Simulation summary

With HSE, we obtain for Al on Ga's site next to interstitial F in wurtzite GaN [P63mc] (charge 0, spin 1/2, about Cs symmetry, nucleus: Ga with 4 N at 1.96 to 1.97 Å, 2.56 Å from the atom with the most spin) (remark: this charge is never the stable one; the isotropic part lacks core polarization) a ⁶⁹Ga A-tensor eigenvalue of least magnitude of -51.0 MHz, a ⁶⁹Ga principal hyperfine coupling constant (second largest in magnitude) of -54.9 MHz and a ⁶⁹Ga principal hyperfine coupling constant (largest in magnitude) of -56.1 MHz.
With HSE, we obtain for Ga on Al's site next to Zn on Al's site in alpha-Al2O3 [R-3c] (charge +1, spin 1, about C1 symmetry, nucleus: Ga with 6 O at 1.88 to 2.08 Å, part of the defect, 4.92 Å from the atom with the most spin) (remark: HSE06, which gave the structure, may spread the hole too far; the isotropic part lacks core polarization) a ⁶⁹Ga A-tensor eigenvalue of least magnitude of -13.7 MHz, a ⁶⁹Ga principal hyperfine coupling constant (second largest in magnitude) of -15.3 MHz and a ⁶⁹Ga principal hyperfine coupling constant (largest in magnitude) of -15.5 MHz.
With HSE, we obtain for the Si<sub>Ga</sub>-V<sub>Ga</sub> complex in zinc-blende GaAs [F-43m] (charge 0, spin 1, about C1 symmetry, nucleus: Ga with 4 As at 2.45 to 2.52 Å, 5.95 Å from the atom with the most spin) (remark: the ground state is unsure; the isotropic part lacks core polarization) a ⁶⁹Ga A-tensor eigenvalue of least magnitude of 29.6 MHz, a ⁶⁹Ga principal hyperfine coupling constant (second largest in magnitude) of 30.1 MHz and a ⁶⁹Ga principal hyperfine coupling constant (largest in magnitude) of 40.2 MHz.